DFT results

At the r²SCAN on r²SCAN+rVV10 geometries level, a C atom (in C12H33N4Zr; bonded to 3 H and C; C-C 1.52 Å; one of 3 alike) of reacted Zr(NEtMe)4 (turned into C12H33N4Zr (with H from the slab, on O)) on SiO2(0001) (α-quartz, 9.7 geminal silanols/nm²) (surface coverage 0.70 nm⁻²) (remark: other products may be lower) shows a ground-state partial charge on C from Bader analysis of -0.03 e, a Bader charge on core-ionised C, counting the hole's positive charge of -1.12 e and a number of electrons gained by the adsorbate on core-hole formation from Bader analysis, which overestimates the charge transfer of 0.06.
At the r²SCAN on r²SCAN+rVV10 geometries level, a C atom (in C14H17Ru; bonded to H, 2 C and Ru; one of 7 alike) of the adsorbed product of the step Ru(EtCp)2 → C14H17Ru* + H* (Ru(EtCp)2 dissociates at a C-H bond of an ethyl's CH3) on Ru(0001)-(2×2) with 0.25 ML of O in hcp sites (surface coverage 0.99 nm⁻²) (remark: the product may have lower forms) shows a ground-state partial charge on C from Bader analysis of -0.19 e, a Bader charge on core-ionised C, counting the hole's positive charge of -1.23 e, a number of electrons gained by the adsorbate on core-hole formation from Bader analysis, which overestimates the charge transfer of 0.49 and an initial-state C 1s CLS range over like atoms (max − min) of 0.14 eV.
According to r²SCAN on r²SCAN+rVV10 geometries, a C atom (bonded to 3 H and C; one of 2 alike) of intact adsorbed acetone on p(2×1)-O/Mo(110) (0.5 ML, threefold hollow) (surface coverage 0.89 nm⁻²) has a ground-state partial charge on C from Bader analysis of -0.03 e, a Bader charge on core-ionised C, counting the hole's positive charge of -1.14 e and a number of electrons gained by the adsorbate on core-hole formation from Bader analysis, which overestimates the charge transfer of 0.66.
According to r²SCAN, C on Al's site next to a vacancy of Al in alpha-Al2O3 (R-3c) (charge -2, atom: C with 3 O at 1.29 Å, part of the defect) has a ground-state q_Bader(C) of 2.34 e.